DFT results

Crystal; Space group; Case; Functional; Remark; Result
amorphous InGaZnO4; -; "O atom (bonded to 2 In, 1 Ga and 1 Zn; 3.07 Å from the defect) at an O vacancy holding two H (charge +2; as one H on metal and a hydroxyl; the missing O was bonded to 1 Ga and 3 Zn; nearest metals Zn at 1.8 Å, Zn at 1.9 Å, Zn at 2.7 Å, Ga at 3.1 Å and In at 3.4 Å)"; LAK on r²SCAN geometries; "such values missed their lab check; a learned potential made the glass"; quadrupole coupling C_Q of ¹⁷O -1.31 MHz
a-SiO2 with a surface OH coverage of 4.1 per nm²; -; "reaction [C2H3O2]* + Ru(PhEt)(Et-chd) → [C2H3O2]Ru(PhEt)* + Et-chd (Ru(PhEt)(Et-chd) = (1-ethyl-1,4-cyclohexadiene)(ethylbenzene)ruthenium) at a full inhibitor layer of acetic acid (bound by AcOH + OH* → C2H3O2* + H2O; 3.4 per nm²), A = 1.45 nm², P = 10 Pa"; transition-state theory on r²SCAN+rVV10; "not checked against measurements; from a constrained structure, not a true saddle; one patch of a glass that a learned potential made; the products lie above the transition state; the slab has a lower form; with estimated vibrations"; "Arrhenius activation energy of the reaction from the adsorbed state (250 °C) 2.39 eV; log10 of the prefactor of the reaction from the adsorbed state in s⁻¹ (250 °C) 13.0; log10 of the rate constant of the reaction from the adsorbed state in s⁻¹ (250 °C) -10.0; log10 of the reaction probability per collision (250 °C) -22.7"
gas-phase reaction TaF4(NHtBu) → TaF4(NH2) + Me2C=CH2; -; -; transition-state theory on ωB97M-V//PBE0-D3(BJ); not checked against measurements; "log10 of the high-pressure rate constant in s⁻¹ (200 °C) -10.9; log10 of the high-pressure rate constant in s⁻¹ (300 °C) -6.5; log10 of the high-pressure rate constant in s⁻¹ (400 °C) -3.3"
the reaction N2H4* + F* → NH2NH* + HF* on Mo(110); -; -; harmonic transition-state theory on r²SCAN+rVV10//rev-vdW-DF2; the same calculation in rev-vdW-DF2 missed its lab check on barriers; log10 of the backward rate constant in s⁻¹ (300 °C, per site at unit coverages) 8.9
vacuum-separated HfO2 (001) slab containing 6 cation planes and constructed from the non-centrosymmetric orthorhombic structure (space group Pca2_1); -; bulk P ∥ c, 1 HCl/face taken up in a 26 Å² cell, P+ and P− faces as cut; r²SCAN+rVV10; "not checked against measurements; the film left that phase as it relaxed, and what it became depends on the search; sensitive to the arrangement of H"; vacuum level at the polarization's positive face minus that at its negative face 0.57 eV
Ru; P63/mmc; free-standing 0.68 nm thick (11-20) film, 5 atomic layers; RPBE on rescaled r²SCAN geometries; functionals differ widely on its moments; density of states at the Fermi level 1.53 states/(eV atom)
Si(100)-(2×1), with one F on each dimer atom; -; "C atom (in C2H5; bonded to 2 H and C, and to Si of the surface) of reacted GaEt3 (split into C4H10FGa (with F from the slab, with no bond to the surface) and C2H5 (on Si)), coverage 0.85 per nm²"; r²SCAN ΔSCF on r²SCAN+rVV10 geometries; "its lab check passed, but had no case like this; other products may be lower"; core-level C 1s binding energy (from the vacuum level of the adsorbate-free surface, calibrated to one measured line) 290.05 eV
wz-AlN:Zn,V with 4.17% Zn and 2.08% V as percentages of all cation sites; -; fully relaxed, single Al45Zn2VN48 SQS; GGA-PBEsol; -; "static permittivity perpendicular to c (at fixed strain) 8.85; static permittivity along c (at fixed strain) 10.70"